Simulation summary

interfacial Mg in the Ir(111)/N-TiN(111) coincidence interface (N-terminated TiN), one solute atom per 1.02 nm², matched at 16:13 surface cells, rotated by 13.9°, TiN strained by 0.8% and 0.8% by DFT (PBEsol) (remark: the same calculation in r2SCAN missed its lab check; an idealized interface, with no sites tried inside the TiN) => Rice-Wang change in the work of separation per solute atom (negative if embrittling) (solute on the Ir fracture surface) -0.71 eV
h-BN in P63/mmc, B on N's site next to B on N's site, at the measured lattice, charge -2, atom: N with 3 B at 1.38 to 1.44 Å, 2.5 Å from the defect by PBEsol ΔSCF on r²SCAN geometries (remark: such values missed their lab check) => core-level N 1s binding-energy shift (relative to the perfect crystal) -2.74 eV
rocksalt MgO, Fe at an interstitial site (Fe(i)), charge +2, 4 unpaired electrons by r²SCAN + T-matrix (remark: not checked against measurements; the defect's scattering is probably a little low; a charged defect's resonance can depend on the cell's size; leaves out scattering by the defect's spin or reorientation; rough, as an atom is too loosely held to be harmonic) => lowest resonant phonon-scattering frequency (sharp or broad, from the scattering phase shifts) 1.6 THz
H-decorated V_O near the interface between amorphous HfO2 and monolayer WS2, 1.1 Å into the amorphous HfO2 from interface 1 by HSE06+D3(BJ) (remark: one site in one model; the defect moves or rebonds away from this site; a lower structure may be missing; the passivant doesn't stay bonded at the defect; includes a wider rearrangement of the stack; not checked against measurements) => binding energy (positive if bound) relative to interstitial H 5.6 Å into the amorphous HfO2 (Fermi level at the VBM of monolayer WS2) -0.25 eV, binding energy (positive if bound) relative to interstitial H 5.6 Å into the amorphous HfO2 (Fermi level at mid-gap of monolayer WS2) -0.25 eV
bare Al(111), O atom (bonded to H and C, and to Al of the surface) of intact adsorbed iPrOH, coverage 0.91 per nm² by r²SCAN+rVV10 => bond length O-H 0.97 Å, bond length O-C 1.47 Å, bond length O-Al (to the surface) 2.00 Å, height above the adsorbate-free surface's top heavy atom 2.3 Å
cubic Ni3Si in Pm-3m, argon trapped by the silicon vacancy, Ar next to 12 Ni by PBEsol on rescaled r²SCAN geometries (remark: not checked against measurements; the lowest interstitial has a host atom off its site, which may take a high barrier to reach; in the undisturbed crystal it would dissolve less, bind to vacancies more strongly and perhaps move faster; the small cell strains the interstitial, raising its energy) => binding energy of interstitial Ar to the vacancy (positive if they attract, without zero-point energy) 6.75 eV, binding energy of interstitial Ar to the vacancy (positive if they attract, with zero-point energy from r2SCAN) 6.75 eV
monoclinic ZrO2 in P21/c, Ca on Zr's site next to interstitial F, charge -3, atom: O with 3 Zr at 1.99 to 2.86 Å, 1 Ca at 2.35 Å, 1 F at 2.39 Å and 1 O at 2.43 Å, 2.3 Å from the defect by HSE06 ΔSCF on r²SCAN geometries (remark: such values missed their lab check) => core-level O 1s binding-energy shift (relative to the same site in the perfect crystal) -1.31 eV, core-level O 1s binding-energy shift (relative to the mean over O's sites in the perfect crystal) -1.56 eV
cubic La2O3 in Ia-3, W at an interstitial site (W(i)) by r²SCAN with HSE06 band edges (remark: a lower state may be missing; spin-orbit coupling matters here, and is left out; less sure for a partly filled d or f shell; r2SCAN misplaces the host's 4f levels; the host's gap may be too narrow) => transition level above valence band (+1/0) 3.80 eV, transition level below conduction band (+1/0) 1.12 eV
bulk SrF2 in Fm-3m, etch reaction SrF2(s) + 2 C2H6(g) → Sr(C2H5)2(g) + 2 HF(g) by r²SCAN+rVV10 => overall reaction energy per atom removed 10.43 eV
SiO2(101) (α-cristobalite, OSiMe3: 2.4 nm⁻², OH: 2.4 nm⁻²), Zr atom (in a molecule with no bond to the surface; bonded to 3 N and 5 C) of intact adsorbed ZrCp(NMe2)3, coverage 0.61 per nm² by r²SCAN ΔSCF on r²SCAN+rVV10 geometries (remark: its lab check passed, but had no case like this; one of several forms of this termination; its calibration, in a metal, may not carry over; less sure for a transition metal in a compound) => core-level Zr 3d5/2 binding energy (from the vacuum level of the adsorbate-free surface, calibrated to one measured line) 184.74 eV
bilayer of GaSe-type GaInS2 (S-In-Ga-S from the bottom) on PtSe2 sliding from AbC AccA to AbC BaaB stacking, sites lettered from the bottom, anions in capitals, strained to a common lattice by HSE06-D3(BJ) on r²SCAN+rVV10 geometries (remark: not checked against measurements) => change in the electrostatic potential step (vacuum above minus below) -59.5 mV, switchable 2D polarization (half the magnitude of the change in the vertical dipole per area) 0.263 pC/m
the reaction Si3H8* → SiH3SiH2SiH2* + H* on Si-terminated tetragonal WSi2(112) precovered with 4.0 N(CH3)2 per nm², 1.24 nm² cell by harmonic transition-state theory on r²SCAN+rVV10//rev-vdW-DF2 (remark: the same calculation in rev-vdW-DF2 missed its lab check on clean surfaces' barriers) => log10 of the forward rate constant in s⁻¹ (200 °C) 4.4, log10 of the forward rate constant in s⁻¹ (300 °C) 5.7, log10 of the forward rate constant in s⁻¹ (400 °C) 6.5, log10 of the backward rate constant in s⁻¹ (300 °C, per site at unit coverages) 0.7, log10 of the reaction probability per collision from the gas (300 °C, if the layer doesn't block it) -7.4
amorphous Y2Si2O7, one Ar atom, at one cell's bottleneck, in a ring of 3 Y, 3 Si and 6 O atoms, centred 1.81 Å from the nearest atom of the undisturbed glass, closest contact Ar to O 2.54 Å, at the transition state by r²SCAN+rVV10 (remark: a learned potential made the glass; bonds of the glass change) => harmonic wavenumber of the guest with the glass held still (highest mode) 310 cm-1, harmonic wavenumber of the guest with the glass held still (2nd highest mode) 220 cm-1
BP:Be (F-43m, [Be] = 1.3×10²¹ cm⁻³, 3.12% of the B sublattice), periodic array of neutral dopants, at the undoped r2SCAN lattice, no spin-orbit coupling by DFT (r2SCAN) (remark: the same calculation in HSE06 missed its lab check) => optical effective mass (undoped host with as many holes in rigid bands) 0.416 m_e, unscreened plasma energy (undoped host with as many holes in rigid bands) 2.11 eV
the aqueous cleavage of the Si-Si bond of SiF3-SiH3 (a cluster model of silicon) by water (helped by H3PO4), 3 further explicit waters, etchant at 1 mol/L, associative path by ωB97M-V/SMD//B3LYP-D4 (remark: this method missed its lab check) => Gibbs energy barrier at 25 °C (largest rise from the reactants or any minimum reached first) 118.5 kJ/mol, log10 of the Eyring rate per bond in s⁻¹ (25 °C, 1 mol/L of etchant) -8.0, log10 of the second-order Eyring rate constant per bond in L mol⁻¹ s⁻¹ (25 °C, dilute limit) -8.0
monoclinic InGaZnO4 in P2/m, Li–Ga defect pair (LiZn–GaZn), Ga and Zn ordered in rows, charge +1, spin 1/2, about C1 symmetry, nucleus: Ga with 4 O at 1.83 to 1.88 Å, 2.65 Å from the atom with the most spin by DD-PBE0 on HSE06 geometries => quadrupole coupling eQVzz/h of ⁶⁹Ga -8.86 MHz, net spin on the atom (in its Voronoi cell) -0.004 electrons
Ti/C co-doped Al0.67Sc0.33N (8.33% Ti on metal sites, 8.33% C on anion sites) constrained to the flat-layered hexagonal geometry, stress-free, one quasi-random Al28Sc16Ti4C4N44 cell by DFT (PBEsol) (remark: not checked against measurements) => lattice constant a 3.455 Å, lattice constant c 4.298 Å
a-Sc2O3, reaction Sc-O + HF → Sc-F + H-O of one molecule with one Sc-O bond, at one 2.04 Å bond picked as typical, with the attacked Sc bonded to 5 O, and the leaving O to 4 Sc at angles of 88°, 89° and 134° to the bond by PBE0-D3(BJ) on r²SCAN+rVV10 geometries (remark: a learned potential made the glass; the molecule falls apart with no barrier; the attacked bond doesn't fully break) => calculated gap of the cell at Γ (in the product) 6.26 eV
hexagonal SiC (4H, P6₃mc) with 3.0×10²¹ Se atoms/cm³ occupying 6.25% of the C positions, periodic array of neutral dopants, site beside 4 Si (hexagonal), at the undoped r2SCAN lattice, site symmetry 3m, no spin-orbit coupling by LAK on r²SCAN geometries (remark: not checked against measurements; the structure may be peculiar to so small a cell; another form is close in energy, and other methods may prefer it; one dopant per cell can't show mixed charge states) => number of free carriers per dopant in the host's bands 0.00
hydroxylated wurtzite ZnO(0001), with 5.6 bridging OH per nm², reaction O-SnI3* + H2O → O-SnI2(OH)* + HI (co-reactant's ligand exchange; following O-H* + SnI4 → O-SnI3* + HI; the grafted Sn is bonded to two O of the surface; one surface proton has also moved), 1.08 nm² cell by RPBE//r²SCAN+rVV10 (remark: r2SCAN+rVV10 missed its lab check on barriers; other bonds change too; the barrier may be largely the molecule's release from another site; the polar slab has an unscreened field; the saddle may be that of another motion) => activation barrier (from the adsorbed state) 2.64 eV, transition-state energy (relative to the separated reactants) 1.98 eV, reverse barrier (from the adsorbed products) 0.73 eV
Ir(acac)3 adsorbed on Ir(111) precovered with 3.7 CH3 per nm², 1.61 nm² cell, acac: acetylacetonate by RPBE//rev-vdW-DF2 (remark: the same calculation in rev-vdW-DF2 missed its lab check on clean surfaces) => adsorption energy (negative if bound) 3.19 eV, change in adsorption energy from the clean surface (positive if weaker) 1.67 eV
ZrN in Fm-3m, free-standing 3.04 nm thick (111) film, 23 atomic layers, both faces Zr-terminated by RPBE on rescaled r²SCAN geometries (remark: functionals differ widely on its moments; another spin state competes) => largest atomic magnetic moment 0.30 μB, lowest atomic magnetic moment (negative if opposed to the largest) -0.30 μB, net sum of the atomic magnetic moments (per 23-atom cell) 0.00 μB
amorphous indium gallium oxide with an atomic In:Ga ratio of 1:1, In atom (bonded to 5 O; 3.41 Å from the defect) at an O vacancy holding one H (charge -1; as H on metal; the missing O was bonded to 2 In and 1 Ga; nearest metals Ga at 1.9 Å, In at 2.3 Å, In at 2.5 Å, In at 3.6 Å and Ga at 3.7 Å) by HSE06 on r²SCAN geometries (remark: such values missed their lab check, which had only other elements; a learned potential made the glass; it may ionize in a larger cell; metals trap two of the electrons, and in HSE06 such forms are almost never as stable as charge +1; the sign means little, as η is near 1) => quadrupole coupling C_Q of ¹¹⁵In -107 MHz
amorphous indium gallium oxide with an atomic In:Ga ratio of 3:1, O atom (bonded to 3 In; to 3 In and 1 Ga without the defect; 2.39 Å from the defect) at interstitial H (charge +1; as a hydroxyl; nearest metals Ga at 2.5 Å, In at 2.5 Å, In at 2.6 Å, In at 2.6 Å and In at 3.1 Å) by DFT (r2SCAN) (remark: such values missed their lab check; a learned potential made the glass) => quadrupole coupling C_Q of ¹⁷O 3.83 MHz, field-gradient asymmetry η 0.84